First-principles data

TaWCN (P-6m2), (11-20) surface, 7.3 Å film / optB88-vdW (remark: doubtful: it includes the strain energy of another functional's geometry) / γ_surf 3.38 J m⁻²
Ti4AlSnC2 (P-6m2), (11-20) slab, 6.2 Å film / DFT (r2SCAN) / γ_surf 2.33 J m⁻²